Simulation summary

reaction Rh(EtCp)(chd)(g) + 2 HCHO(g) → Rh(s) + C6H6(g) + 7/2 C2H2(g) + 2 CO(g) + 4 H2(g), chd: 1,3-cyclohexadiene; ωB97M(2) with measured sublimation enthalpies (remark: the same calculation in ωB97M-V missed its lab check); reaction enthalpy ΔH at T = 298 K: 7.83 eV
reaction Ru(EtCp)(dmpd)(g) + 6 HCHO(g) → Ru(s) + 7 C2H2(g) + 6 CO(g) + 9 H2(g), dmpd: 2,4-dimethylpentadienyl; ωB97M(2) with measured sublimation enthalpies (remark: the same calculation in ωB97M-V missed its lab check); reaction enthalpy ΔH at T = 298 K: 16.16 eV
reaction RuH2(PF3)4(g) + 1/2 [AlCl3]2(g) + 1/2 H2(g) → RuAl(s) + 4 PF3(g) + 3 HCl(g); ωB97M(2) with measured sublimation enthalpies and rev-vdW-DF2's formation energy of the solid (remark: the same calculation in ωB97M-V missed its lab check); reaction enthalpy ΔH at T = 298 K: 5.09 eV
reaction 7/6 [Al(N(CH3)2)3]2(g) + TiBr4(g) → TiAl(s) + 4/3 AlBr3(g) + 7/2 HN(CH3)2(g) + 7/2 CH3NCH2(g); ωB97M(2) with measured sublimation enthalpies and rev-vdW-DF2's formation energy of the solid (remark: the same calculation in ωB97M-V missed its lab check); reaction enthalpy ΔH at T = 298 K: 7.81 eV
MoF₅(g) + 5/2 CH₃CH(CH₃)OH(g) → Mo(s) + 5/2 CH₃C(CH₃)O(g) + 5 HF(g); CCSD(T) with measured sublimation enthalpies; reaction enthalpy ΔH at T = 298 K: 0.44 eV
reaction W((CH3)3CN)2(N(CH3)2)2(g) + 2 SiH4(g) → WSi2(s) + 2 CH3C(CH2)CH3(g) + 2 CH3NCH2(g) + 3 H2(g) + 2 NH3(g); ωB97M(2) with measured sublimation enthalpies and rev-vdW-DF2's formation energy of the solid (remark: the same calculation in ωB97M-V missed its lab check); reaction enthalpy ΔH at T = 298 K: 1.45 eV
the reaction Ta(CH3)3Cl2(g) + 2 SiCl4(g) + 13/2 H2(g) → TaSi2(s) + 3 CH4(g) + 10 HCl(g); ωB97M-V with measured sublimation enthalpies and rev-vdW-DF2's formation energy of the solid (remark: this method missed its lab check); reaction enthalpy ΔH at T = 298 K: 3.58 eV
reaction Ir(C2H4)2Cp(g) + AlCl3(g) + 2 H2(g) → IrAl(s) + CpH(g) + 2 C2H4(g) + 3 HCl(g); CCSD(T) with measured sublimation enthalpies and rev-vdW-DF2's formation energy of the solid; reaction enthalpy ΔH at T = 298 K: 1.56 eV
reaction Ti(CH3)Cl3(g) + 7/2 SiH3N(CH3)2(g) → TiSi2(s) + 7/2 CH3NCH2(g) + 3/2 SiCl2(g) + 13/2 H2(g) + CH4(g); ωB97M-V with measured sublimation enthalpies and rev-vdW-DF2's formation energy of the solid (remark: this method missed its lab check); reaction enthalpy ΔH at T = 298 K: 4.87 eV
reaction 5 MoCl4(g) + 16 SiHCl3(g) → Mo5Si3(s) + 13 SiCl4(g) + 16 HCl(g); ωB97M-V with measured sublimation enthalpies and rev-vdW-DF2's formation energy of the solid (remark: this method missed its lab check); reaction enthalpy ΔH at T = 298 K: -9.06 eV
the reaction Ir(C2H4)2Cp(g) + 49/4 O2(g) → Ir(s) + 9 CO2(g) + 13/2 H2O(g); ωB97M(2) with measured sublimation enthalpies (remark: the same calculation in ωB97M-V missed its lab check); reaction enthalpy ΔH at T = 298 K: -53.67 eV
reaction Pt(CH3)2(cod)(g) + 1/2 Si2H6(g) → PtSi(s) + 5 C2H2(g) + 11/2 H2(g), cod: 1,5-cyclooctadiene; ωB97M(2) with measured sublimation enthalpies and rev-vdW-DF2's formation energy of the solid (remark: the same calculation in ωB97M-V missed its lab check); reaction enthalpy ΔH at T = 298 K: 9.45 eV
conversion of Ni(PF₃)₄(g) + SiH₄(g) into NiSi(s) + 4 PF₃(g) + 2 H₂(g); ωB97M-V with measured sublimation enthalpies and rev-vdW-DF2's formation energy of the solid (remark: this method missed its lab check); reaction enthalpy ΔH at T = 298 K: -0.16 eV
the reaction Ru(dmbd)(CO)3(g) + 3 [AlH(CH3)2]2(g) → RuAl6(s) + dmbd(g) + 3 CO(g) + 6 CH3(g) + 6 CH4(g), dmbd: 2,3-dimethylbutadiene; ωB97M-V with measured sublimation enthalpies and rev-vdW-DF2's formation energy of the solid (remark: this method missed its lab check); reaction enthalpy ΔH at T = 298 K: 8.41 eV
the reaction WOCl4(g) → W(s) + 2 Cl2(g) + 1/2 O2(g); ωB97M-V with measured sublimation enthalpies (remark: this method missed its lab check); reaction enthalpy ΔH at T = 298 K: 6.46 eV
the reaction Sc(Me-amd)Cp2(g) + 3 Al(CH3)3(g) → Al3Sc(s) + 21/5 CpH(g) + 2 HCN(g) + 47/5 H2(g), Me-amd: N,N'-dimethylacetamidinate; ωB97M-V with measured sublimation enthalpies and rev-vdW-DF2's formation energy of the solid (remark: this method missed its lab check); reaction enthalpy ΔH at T = 298 K: 10.68 eV